Crystal; Symmetry; Functional; Calculated E_gap [eV]; experimental value
cubic Rb2SeCl6; Fm-3m; hybrid DFT (HSE06); 3.4; -
zincblende gallium mononitride; F-43m; DD-RSH-CAM; 3.4; band gap = 3.27 eV (zincblende, direct)